Calculated properties

Q: What does r2SCAN give for Sr2Fe2As2N in C2/m?
A: The formation energy from the elements is -0.67 eV per atom.